Simulation summary

Q: What does PBEsol, with HSE06's band energies give for chalcopyrite-type CuPN2?
A: The hole transport lifetime τtr is 23 fs, the μh along c (tetragonal, trigonal or hexagonal) is 13 cm2/V·s, the full-matrix-element hole mobility along the axis where it is largest is 17 cm2/V·s, the magnitude of the Seebeck coefficient at a hole concentration of 10¹⁸ cm⁻³ in that model is 670 μV K⁻¹, the valence-band DOS mass m*_DOS based on HSE06 band energies is 5.90 m_0 and the μn in the basal plane of a hexagonal, trigonal or tetragonal structure is 740 cm2/V·s.

Q: What does r²SCAN give for CoPt2 (space group I41/amd)?
A: The cell volume per atom is 14.2 Å^3/atom.